Simulation summary

crystal & case & theory & result \\
\hline
Sr/Nb-codoped HfO2 in the antipolar Pbca phase, 6.25 cation% Sr and 12.5 cation% Nb & zero external stress, random alloy modelled by one Hf26Nb4Sr2O64 SQS & r2SCAN+rVV10 & Nb effective coordination number 6.4; mean Nb bond length 2.040 Å; Hf effective coordination number 6.7; mean Hf bond length 2.133 Å; Sr effective coordination number 6.8; mean Sr bond length 2.385 Å \\
tetragonal P42/nmc ZrO2 with Ca and Nb substituting 6.25% and 12.5% of the cations, respectively & zero external stress, random alloy modelled by one Zr26Nb4Ca2O64 SQS & r2SCAN+rVV10 & Nb effective coordination number 5.2; mean Nb bond length 1.973 Å; Zr effective coordination number 6.4; mean Zr bond length 2.143 Å; Ca effective coordination number 7.6; mean Ca bond length 2.340 Å \\